Calculated properties

rMS-RPBEl predicts that an iron-for-manganese substitution (Fe_Mn) in Cd₂MnHgTe₄ (#25) (site fraction 1/4) (remark: doubtful: it includes the strain energy of another functional's geometry) has a substitution energy of 1.1 eV. hybrid DFT (HSE06) gives a calcium-for-strontium substitution (Ca_Sr) in Sr₆TaO₈ (#225) (site fraction 1/12) a substitution energy of -0.1 eV. hybrid DFT (HSE06) predicts that a bismuth-for-tantalum substitution (Bi_Ta) in Ta₂GaC MAX phase (site fraction 1/16) has a substitution energy of 5.8 eV. hybrid DFT (HSE06) gives a cadmium-for-gold substitution (Cd_Au) in Au₂ZnGa₂ (#194) (site fraction 1/12) a substitution energy of 0.8 eV. vdW-DF2 gives Ag substituting for In in LaZnIn (P63mc) (1 in 8) (remark: doubtful: it includes the strain energy of another functional's geometry) a substitution energy of 0.5 eV. DFT-PBEsol predicts that a gallium-for-zinc substitution (Ga_Zn) in CdZnSeTe (#31) (site fraction 1/8) has a substitution energy of 1.0 eV. PET-OMat-S (machine-learned potential) predicts that a tellurium-for-bromine substitution (Te_Br) in Rb₂CuAuCl₂Br₄ (#139) (site fraction 1/12) has a substitution energy of 1.7 eV. DFT-PBEsol predicts that a cadmium-for-zinc substitution (Cd_Zn) in Cu₆Zn (#148) (site fraction 1/4) has a substitution energy of 0.7 eV.